Simulation summary

r²SCAN+rVV10 predicts that As2Sn2Te5 (No. 164) has a lattice parameter a of 4.227 angstrom, a length of lattice vector c of 17.29 angstrom, a ρ_calc of 6.364 g/cm3, a mean nearest-neighbour distance of 2.975 angstrom, a shortest Te nearest-neighbour distance of 2.845 angstrom and a distance from tellurium to the furthest atom in its first coordination sphere of 3.129 angstrom.
r2SCAN meta-GGA gives Si2Sn (No. 119) a lattice parameter a of 4.107 angstrom, a length of lattice vector c of 17.51 angstrom, a ρ_calc of 3.932 g/cm3, a mean nearest-neighbour distance of 2.493 angstrom, a shortest Si nearest-neighbour distance of 2.419 angstrom and a distance from silicon to the furthest atom in its first coordination sphere of 2.578 angstrom.
r2SCAN meta-GGA gives ordered Ba0.5Sr0.5ZnSi0.5Sn0.5 (No. 156) a lattice parameter a of 4.480 angstrom, a length of lattice vector c of 9.568 angstrom, a ρ_calc of 5.018 g/cm3 and a mean nearest-neighbour distance of 2.871 angstrom.
r2SCAN meta-GGA predicts that InAl5N4As2 (R3) has a lattice parameter a of 6.016 angstrom, a length of lattice vector c of 18.12 angstrom, a ρ_calc of 3.997 g/cm3, a mean nearest-neighbour distance of 1.981 angstrom, a shortest N nearest-neighbour distance of 1.824 angstrom and a distance from nitrogen to the furthest atom in its first coordination sphere of 1.930 angstrom.